DFT results

LAK on r2SCAN geometries run on low-density amorphous InGaZnO4 (5.24 g/cm³), O atom (bonded to 1 In and 2 Ga; 3.85 Å from the defect) at an O vacancy holding one H (charge +1; as H on metal; the missing O was bonded to 2 Ga and 2 Zn; nearest metals Ga at 1.8 Å, Ga at 1.9 Å, Zn at 2.6 Å, Zn at 3.3 Å and Zn at 3.6 Å) (remark: such values missed their lab check; a learned potential made the glass) finished: ¹⁷O NMR quadrupolar coupling parameter C_Q = 4.76 MHz
LAK on r2SCAN geometries run on amorphous In-Zn oxide (In:Zn = 1:2), O atom (bonded to 2 In and 2 Zn; to 1 In and 3 Zn without the defect; 2.27 Å from the defect) at an O vacancy (charge +2; the missing O was bonded to 4 In; nearest metals In at 2.1 Å, In at 2.2 Å, In at 2.4 Å, In at 2.8 Å and Zn at 3.0 Å) (remark: such values missed their lab check; a learned potential made the glass; includes a lasting rearrangement of the glass) finished: ¹⁷O NMR quadrupolar coupling parameter C_Q = 2.77 MHz
r2SCAN with semicore states run on amorphous oxide with a metal composition of In:Ga:Zn = 1:3:2, O atom (bonded to 1 In, 1 Ga and 2 Zn at 1.84 to 2.62 Å), defect-free, quenched sample 5 (remark: such values missed their lab check; a learned potential made the glass) finished: ¹⁷O NMR quadrupolar coupling parameter C_Q = -2.81 MHz
r2SCAN meta-GGA run on amorphous oxide with a metal composition of In:Ga:Zn = 5:1:3, O atom (bonded to 2 In and 2 Zn; 2.70 Å from the defect) at an O vacancy (charge +2; the missing O was bonded to 4 In; nearest metals In at 2.1 Å, In at 2.4 Å, In at 2.5 Å, In at 2.6 Å and Zn at 3.7 Å) (remark: such values missed their lab check; a learned potential made the glass) finished: ¹⁷O NMR quadrupolar coupling parameter C_Q = -3.23 MHz, EFG asymmetry parameter η = 0.35
LAK on r2SCAN geometries run on amorphous oxide with a metal composition of In:Ga:Zn = 2:1:1, O atom (bonded to 1 Ga and 2 Zn; 3.35 Å from the defect) at an O vacancy (charge 0; the missing O was bonded to 3 In and 1 Zn; nearest metals Zn at 1.7 Å, In at 1.8 Å, In at 2.2 Å, In at 2.6 Å and Zn at 3.5 Å) (remark: such values missed their lab check; a learned potential made the glass; the sign means little, as η is near 1) finished: ¹⁷O NMR quadrupolar coupling parameter C_Q = -3.57 MHz
LAK on r2SCAN geometries run on amorphous oxide with a metal composition of In:Ga:Zn = 3:2:1, O atom (bonded to 2 In and 2 Ga; 3.33 Å from the defect) at interstitial H (charge -1; as a hydroxyl; nearest metals Ga at 2.3 Å, Zn at 2.5 Å, Ga at 2.6 Å, In at 2.8 Å and In at 2.8 Å) (remark: such values missed their lab check; a learned potential made the glass; metals trap two of the electrons, and in HSE06 such forms are almost never as stable as charge +1; includes a lasting rearrangement of the glass) finished: ¹⁷O NMR quadrupolar coupling parameter C_Q = -2.38 MHz
r2SCAN meta-GGA run on amorphous gallium-zinc oxide (5:1 Ga:Zn), O atom (bonded to 2 Ga and 1 Zn at 1.81 to 2.01 Å), defect-free, quenched sample 2 (remark: such values missed their lab check; a learned potential made the glass) finished: ¹⁷O NMR quadrupolar coupling parameter C_Q = 4.42 MHz, EFG asymmetry parameter η = 0.47
r2SCAN meta-GGA run on amorphous gallium-zinc oxide (1:1 Ga:Zn), O atom (bonded to 2 Ga and 1 Zn; 3.43 Å from the defect) at an O vacancy holding two H (charge +2; as one H on metal and a hydroxyl; the missing O was bonded to 2 Ga and 2 Zn; nearest metals Ga at 1.8 Å, Zn at 2.6 Å, Zn at 2.9 Å, Ga at 3.0 Å and Zn at 3.1 Å) (remark: such values missed their lab check; a learned potential made the glass) finished: ¹⁷O NMR quadrupolar coupling parameter C_Q = 6.88 MHz, EFG asymmetry parameter η = 0.51
r2SCAN meta-GGA run on amorphous oxide with a metal composition of In:Ga:Zn = 2:3:1, O atom (bonded to 2 In and 1 Ga; 3.15 Å from the defect) at an O vacancy (charge 0; the missing O was bonded to 1 In and 2 Ga; nearest metals In at 1.4 Å, Ga at 2.0 Å, Ga at 2.5 Å, Zn at 3.5 Å and Ga at 3.5 Å) (remark: such values missed their lab check; a learned potential made the glass) finished: ¹⁷O NMR quadrupolar coupling parameter C_Q = 5.46 MHz, EFG asymmetry parameter η = 0.26
HSE06 on r2SCAN geometries run on amorphous oxide with a metal composition of In:Ga:Zn = 4:1:1, O atom (of a hydroxyl; neighbours Ga at 1.99 Å (which has 5 O), In at 2.23 Å (6 O); H at 0.992 Å; 0.99 Å from the defect) at interstitial H (charge -1; as a hydroxyl; nearest metals Ga at 2.5 Å, In at 2.6 Å, In at 2.7 Å, Ga at 2.8 Å and In at 3.1 Å) (remark: such values missed their lab check; a learned potential made the glass; metals trap two of the electrons, and in HSE06 such forms are almost never as stable as charge +1; includes a lasting rearrangement of the glass) finished: ¹⁷O NMR quadrupolar coupling parameter C_Q = -5.04 MHz, EFG asymmetry parameter η = 0.55
r2SCAN meta-GGA run on amorphous oxide with a metal composition of In:Ga:Zn = 2:1:3, O atom (bonded to 1 In and 3 Zn at 1.90 to 2.18 Å), defect-free, quenched sample 1 (remark: such values missed their lab check; a learned potential made the glass) finished: ¹⁷O NMR quadrupolar coupling parameter C_Q = 3.09 MHz, EFG asymmetry parameter η = 0.10
r2SCAN meta-GGA run on amorphous oxide with a metal composition of In:Ga:Zn = 2:1:2, O atom (bonded to 4 In and 1 Zn at 1.99 to 2.63 Å), defect-free, quenched sample 2 (remark: such values missed their lab check; a learned potential made the glass; the sign means little, as η is near 1) finished: ¹⁷O NMR quadrupolar coupling parameter C_Q = 1.34 MHz, EFG asymmetry parameter η = 0.99
HSE06 on r2SCAN geometries run on amorphous oxide with a metal composition of In:Ga:Zn = 5:1:6, O atom (bonded to 2 In, 1 Ga and 1 Zn; to 1 In, 1 Ga and 1 Zn without the defect; 3.65 Å from the defect) at an O vacancy holding one H (charge -1; as H on metal; the missing O was bonded to 1 In, 1 Ga and 1 Zn; nearest metals Ga at 1.6 Å, In at 2.2 Å, Zn at 2.9 Å, In at 3.3 Å and In at 3.5 Å) (remark: such values missed their lab check; a learned potential made the glass; it may ionize in a larger cell; metals trap two of the electrons, and in HSE06 such forms are almost never as stable as charge +1) finished: ¹⁷O NMR quadrupolar coupling parameter C_Q = 4.01 MHz
HSE06 on r2SCAN geometries run on amorphous oxide with a metal composition of In:Ga:Zn = 1:1:2, O atom (bonded to 2 In, 1 Ga and 1 Zn; 3.05 Å from the defect) at an O vacancy holding two H (charge +2; as one H on metal and a hydroxyl; the missing O was bonded to 1 In, 1 Ga and 2 Zn; nearest metals In at 2.0 Å, Zn at 2.2 Å, Zn at 2.4 Å, Ga at 2.6 Å and Zn at 3.5 Å) (remark: such values missed their lab check; a learned potential made the glass; includes a lasting rearrangement of the glass) finished: ¹⁷O NMR quadrupolar coupling parameter C_Q = -4.02 MHz
HSE06 on r2SCAN geometries run on amorphous indium-gallium oxide (1:2 In:Ga), O atom (bonded to 1 In and 2 Ga; 3.21 Å from the defect) at an O vacancy (charge 0; the missing O was bonded to 2 In and 1 Ga; nearest metals Ga at 1.6 Å, In at 1.9 Å, In at 2.4 Å, Ga at 3.0 Å and Ga at 3.4 Å) (remark: such values missed their lab check; a learned potential made the glass) finished: ¹⁷O NMR quadrupolar coupling parameter C_Q = 6.04 MHz
r2SCAN meta-GGA run on amorphous In-Ga-Zn oxide (In:Ga:Zn = 1:1:4), O atom (bonded to 1 In and 2 Zn; to 1 In and 3 Zn without the defect; 3.92 Å from the defect) at an O vacancy (charge +2; the missing O was bonded to 2 In, 1 Ga and 1 Zn; nearest metals In at 1.9 Å, Zn at 2.0 Å, Ga at 2.4 Å, In at 2.6 Å and Zn at 3.2 Å) (remark: such values missed their lab check; a learned potential made the glass) finished: ¹⁷O NMR quadrupolar coupling parameter C_Q = 4.91 MHz, EFG asymmetry parameter η = 0.40